First-principles data

* LiSb$_{3}$O$_{4}$Br$_{2}$ (space group P1): r2SCAN formation energy -1.4 eV/atom
* WO3 (space group Fd-3m): r2SCAN formation energy -2.3 eV/atom [lab value: WO3 (distorted ReO3 type): formation enthalpy -200 kcal/mol (298 K)]
* platinum diselenide (space group P-3m1): r2SCAN formation energy -0.5 eV/atom
* Na$_{2}$LiF$_{3}$ (space group P-3m1): PBEsol formation energy -2.8 eV/atom
* YZn$_{12}$ (space group I4/mmm): r2SCAN+rVV10 formation energy -0.2 eV/atom
* Li2CuSiP (space group R3m): PBE formation energy -0.3 eV/atom
* KAu2 (space group Fd-3m): r2SCAN formation energy -0.3 eV/atom
* Na$_{2}$TlAlS$_{4}$ (space group I-4): HSE06 formation energy -1.0 eV/atom
* Cu8P4H (space group Pm-3m): r2SCAN formation energy 0.1 eV/atom
* LiMgH$_{3}$ (space group Pna2$_{1}$): r2SCAN formation energy -0.3 eV/atom
* vanadyl hydroxide (space group Ima2): r2SCAN+D4 formation energy -1.9 eV/atom
* potassium hexaboride (space group Pm-3m): r2SCAN formation energy -0.1 eV/atom
* HfCl2F2 (space group P2/c): rev-vdW-DF2 formation energy -2.9 eV/atom
* CaYPd$_{4}$Au$_{2}$ (space group Pmm2): r2SCAN formation energy -0.7 eV/atom
* In$_{3}$P$_{4}$H$_{3}$ (space group P6$_{3}$mc): HSE06 formation energy -0.2 eV/atom
* NaTaN$_{2}$ (space group R-3m): r2SCAN formation energy -1.1 eV/atom
* PbHgI4 (space group P1): r2SCAN+rVV10 formation energy -0.5 eV/atom
* Bi2BrCl5 (space group C2): r2SCAN+rVV10 formation energy -1.1 eV/atom
* beta-hafnium nitride bromide: rev-vdW-DF2 formation energy -1.8 eV/atom
* Li8Pb5 (space group I4/mmm): PBEsol formation energy -0.3 eV/atom
* HgGaF$_{4}$ (space group P-1): r2SCAN formation energy -2.4 eV/atom
* Cl1 La1 O2 Pd1 (space group Pnma, orthorhombic): r2SCAN formation energy -2.0 eV/atom
* Zr$_{3}$SnO$_{8}$ (space group I-42m): r2SCAN formation energy -3.2 eV/atom
* Li2CuAl (space group F-43m): r2SCAN formation energy -0.2 eV/atom
* Th$_{2}$PtGe$_{2}$ (space group P-4m2): r2SCAN formation energy -1.0 eV/atom
* LaCoSiH (space group P4/nmm): r2SCAN+rVV10 formation energy -0.7 eV/atom
* α-Sr$_{2}$VO$_{4}$ (space group I4/mmm): r2SCAN+U formation energy -3.0 eV/atom
* ZrRuH (space group P4/mmm): PBE formation energy -0.4 eV/atom
* HgSiSe$_{3}$ (space group C222$_{1}$): r2SCAN formation energy -0.4 eV/atom
* Ti$_{3}$MoRe (space group R3m): r2SCAN formation energy -0.3 eV/atom
* Ba$_{2}$Al$_{2}$GeSi (space group P-6m2): r2SCAN formation energy -0.5 eV/atom
* ZrTa$_{2}$Tc$_{2}$Os (space group P-3m1): r2SCAN formation energy -0.6 eV/atom